amorphous SiO2 with 4.1 OH per 100 Å² of surface, reaction O-H* + Mo(NtBu)2(NMe2)2 → O-Mo(NtBu)2(NMe2)* + HNMe2 (Mo(NtBu)2(NMe2)2 = bis(tert-butylimido)bis(dimethylamido)molybdenum) at a full inhibitor layer of bis(dimethylamino)dimethylsilane (bound by SiMe2(NMe2)2 + H* → SiC4H12N* + C2H7N; 2.1 per nm²), surface cell area 1.45 nm²; optB88-vdW//r²SCAN+rVV10 (remark: not checked against measurements; from a constrained structure, not a true saddle; one patch of a glass that a learned potential made; the slab has a lower form); apparent activation energy relative to the separated reactants -0.17 eV; reaction barrier from the adsorbed state 0.97 eV